PET-OMat-S (machine-learned potential) predicts that Rb3K3TeS2Se3 (R3) has a shear modulus (Hill average) of 6.20 GPa, a Young's modulus (Hill average) of 16.19 GPa, a highest zone-centre vibration of the computed cell of 347.5 cm⁻¹, an energy of mixing from RbKTeSe and RbKSSe in the P3m1 structure of 4.756 meV/atom, a Poisson's ratio (Hill average) of 0.307 and a longitudinal speed of sound in a polycrystal of 2.774 km/s.
PBEsol predicts that rhombohedral BiNa2CsF6 (R3, rhombohedral) has a shear modulus (Hill average) of 12.23 GPa, a Young's modulus (Hill average) of 32.03 GPa, an elastic constant C11 of 50.51 GPa, an elastic constant C12 of 25.23 GPa and an elastic constant C13 of 17.89 GPa.
SevenNet-l3i5 (machine-learned potential) gives tetragonal Ga2CdZr (P4/mmm, tetragonal) a shear modulus (Hill average) of 19.80 GPa, a Young's modulus (Hill average) of 55.46 GPa, an elastic constant C11 of 111.8 GPa, an elastic constant C12 of 81.61 GPa, an elastic constant C13 of 78.79 GPa and an elastic constant C33 of 138.2 GPa.
PBEsol predicts that monoclinic ZnAg2GeSe2Te2 (C2, monoclinic) has a shear modulus (Hill average) of 16.03 GPa, a Young's modulus (Hill average) of 43.64 GPa, a Poisson's ratio (Hill average) of 0.361, a longitudinal speed of sound in a polycrystal of 3.523 km/s, a transverse speed of sound in a polycrystal of 1.644 km/s and an elastic Debye temperature of 184.1 K.
PET-OMAD-S (machine-learned potential) predicts that ZrAuGa2 (P4/mmm) has a shear modulus (Hill average) of 45.01 GPa, a Young's modulus (Hill average) of 119.7 GPa, an elastic constant C11 of 159.2 GPa, an elastic constant C12 of 107.8 GPa, an elastic constant C13 of 91.23 GPa and an elastic constant C33 of 154.2 GPa.
PET-OMAD-S (machine-learned potential) gives hexagonal CaGe2Si2 (P6_3/mmc, hexagonal) a shear modulus (Hill average) of 31.23 GPa, a Young's modulus (Hill average) of 80.21 GPa, an elastic constant C11 of 104.0 GPa, an elastic constant C12 of 63.81 GPa, an elastic constant C13 of 38.06 GPa and an elastic constant C33 of 82.21 GPa.
MACE-MPA-0 (machine-learned potential) gives NaSr2InBr6 (R3) a shear modulus (Hill average) of 5.61 GPa, a Young's modulus (Hill average) of 15.26 GPa, an elastic constant C11 of 26.09 GPa, an elastic constant C12 of 15.60 GPa, an elastic constant C13 of 15.04 GPa and an elastic constant C33 of 20.96 GPa.
EAM (force field) predicts that rhombohedral Cu2AuPd (R3m, rhombohedral) has a shear modulus (Hill average) of 33.36 GPa, a Young's modulus (Hill average) of 93.22 GPa, an elastic constant C11 of 207.7 GPa, an elastic constant C12 of 126.8 GPa, an elastic constant C13 of 115.8 GPa and an elastic constant C33 of 229.5 GPa.
PET-MAD-S 1.6 (machine-learned potential) predicts that hexagonal InTi4GeC2 (P-6m2, hexagonal) has a shear modulus (Hill average) of 94.13 GPa, a Young's modulus (Hill average) of 227.2 GPa, an elastic constant C11 of 251.8 GPa, an elastic constant C12 of 70.70 GPa, an elastic constant C13 of 76.10 GPa and an elastic constant C33 of 215.4 GPa.
MACE-MPA-0 (machine-learned potential) gives trigonal Be5MgS2Te4 (P3m1, trigonal) a shear modulus (Hill average) of 20.70 GPa, a Young's modulus (Hill average) of 55.34 GPa, an elastic constant C11 of 81.64 GPa, an elastic constant C12 of 40.14 GPa, an elastic constant C13 of 33.28 GPa and an elastic constant C33 of 141.6 GPa.
PET-MAD-S 1.6 (machine-learned potential) predicts that tetragonal SnCaTe2 (P4/mmm, tetragonal) has a shear modulus (Hill average) of 24.59 GPa, a Young's modulus (Hill average) of 61.60 GPa, an elastic constant C11 of 73.35 GPa, an elastic constant C12 of 39.48 GPa, an elastic constant C13 of 11.29 GPa and an elastic constant C33 of 102.8 GPa.
r²SCAN predicts that monoclinic ordered HgSe0.75Te0.25 (Cm, monoclinic) has a shear modulus (Hill average) of 12.70 GPa, a Young's modulus (Hill average) of 34.78 GPa, a Poisson's ratio (Hill average) of 0.369, a longitudinal speed of sound in a polycrystal of 2.796 km/s, a transverse speed of sound in a polycrystal of 1.275 km/s and an elastic Debye temperature of 136.2 K.
PET-OMat-S (machine-learned potential) predicts that hR24-tungsten triboride (R-3m, rhombohedral) has a shear modulus (Hill average) of 226.9 GPa, a Young's modulus (Hill average) of 543.0 GPa, an elastic constant C11 of 626.8 GPa, an elastic constant C12 of 116.8 GPa, an elastic constant C13 of 185.4 GPa and an elastic constant C33 of 465.2 GPa.
r²SCAN predicts that monoclinic Ga2PN (Cm, monoclinic) has a shear modulus (Hill average) of 71.02 GPa, a Young's modulus (Hill average) of 177.8 GPa, a highest zone-centre vibration of the computed cell of 576.5 cm⁻¹, an energy of mixing from GaN and GaP in the P63mc structure of 253.5 meV/atom, a Poisson's ratio (Hill average) of 0.252 and a Vickers hardness (empirical estimate) of 10.72 GPa.
HISS gives tetragonal NaBVO4 (I-4, tetragonal) a shear modulus (Hill average) of 37.41 GPa, a Young's modulus (Hill average) of 97.04 GPa, an elastic constant C11 of 135.8 GPa, an elastic constant C12 of 44.08 GPa, an elastic constant C13 of 54.75 GPa and an elastic constant C33 of 139.4 GPa.
SevenNet-0 (machine-learned potential) predicts that trigonal Ga2Au2CaSr (P-3m1, trigonal) has a shear modulus (Hill average) of 15.26 GPa, a Young's modulus (Hill average) of 41.35 GPa, an elastic constant C11 of 87.35 GPa, an elastic constant C12 of 51.82 GPa, an elastic constant C13 of 32.80 GPa and an elastic constant C33 of 48.70 GPa.
PBEsol gives tetragonal Li2BeBr4 (I-42m, tetragonal) a shear modulus (Hill average) of 5.63 GPa, a Young's modulus (Hill average) of 14.92 GPa, an elastic constant C11 of 18.52 GPa, an elastic constant C12 of 8.76 GPa and an elastic constant C13 of 13.97 GPa.
r²SCAN gives otavite (cadmium carbonate) (R-3c, rhombohedral) (at 6 GPa) a shear modulus (Hill average) of 38.89 GPa, a Young's modulus (Hill average) of 106.4 GPa, an elastic constant C11 of 239.1 GPa, an elastic constant C12 of 135.1 GPa and an elastic constant C13 of 111.2 GPa.
rVV10 predicts that triclinic TaRbOIBr3 (P1, triclinic) has a shear modulus (Hill average) of 12.39 GPa, a Young's modulus (Hill average) of 30.35 GPa, a highest zone-centre vibration of the computed cell of 463.4 cm⁻¹, an energy of mixing from RbTaOBr4 and RbTaOI4 in the C2 structure of 7.324 meV/atom and a Poisson's ratio (Hill average) of 0.225.
SevenNet-0 (machine-learned potential) predicts that triclinic AlTlCu2OSe3 (P1, triclinic) has a shear modulus (Hill average) of 14.31 GPa, a Young's modulus (Hill average) of 39.42 GPa, a Poisson's ratio (Hill average) of 0.377, a longitudinal speed of sound in a polycrystal of 3.457 km/s, a transverse speed of sound in a polycrystal of 1.535 km/s and an elastic Debye temperature of 187.2 K.
SevenNet-l3i5 (machine-learned potential) gives monoclinic Ga2CuAgS2Te2 (C2, monoclinic) a shear modulus (Hill average) of 16.99 GPa, a Young's modulus (Hill average) of 45.88 GPa, a highest zone-centre vibration of the computed cell of 288.9 cm⁻¹, a Poisson's ratio (Hill average) of 0.351, a longitudinal speed of sound in a polycrystal of 3.756 km/s and a transverse speed of sound in a polycrystal of 1.801 km/s.
PET-OMAD-S (machine-learned potential) gives tetragonal Na2RbBN2 (I4/mmm, tetragonal) a shear modulus (Hill average) of 17.74 GPa, a Young's modulus (Hill average) of 46.72 GPa, an elastic constant C11 of 74.77 GPa, an elastic constant C12 of 20.75 GPa, an elastic constant C13 of 31.07 GPa and an elastic constant C33 of 66.90 GPa.
MACE-MPA-0 (machine-learned potential) predicts that IrB4 (R-3m) (remark: doubtful: it relaxed to a cell whose proportions differ from the given one's by over 8%) has a shear modulus (Hill average) of 135.0 GPa, a Young's modulus (Hill average) of 353.0 GPa, an elastic constant C11 of 411.0 GPa, an elastic constant C12 of 159.2 GPa, an elastic constant C13 of 252.4 GPa and an elastic constant C33 of 785.2 GPa.
PET-MAD-S 1.6 (machine-learned potential) gives monoclinic ordered PbSi0.5Ge1.5 (Cm, monoclinic) a shear modulus (Hill average) of 26.01 GPa, a Young's modulus (Hill average) of 66.60 GPa, a Poisson's ratio (Hill average) of 0.280, a longitudinal speed of sound in a polycrystal of 3.614 km/s, a transverse speed of sound in a polycrystal of 1.997 km/s and an elastic Debye temperature of 218.1 K.